## orthorhombic Mn₃Al₂B₂ (space group Cmmm), ferromagnetic (001) planes stacked antiferromagnetically
LDA results
magnetization M: 0.00 μ_B/atom